DFT results

With rev-vdW-DF2, we obtain for CaClAt in P4/nmm, #129 a volume of 30.1 Å³ per atom. With TM, we obtain for Cs2NaInBr6 in Fm-3m an energy of formation of -1.65 eV per atom. With hybrid DFT (HSE06), we obtain for In₂S in Cmcm, #63 an energy of formation of -0.33 eV per atom. Calculations on InZrHf in P4/nmm, #129 (-1.2% biaxial strain in the (110) plane) with DFT (r2SCAN) yield a lowest optical phonon at the zone centre (negative if imaginary) of 73.33 cm⁻¹.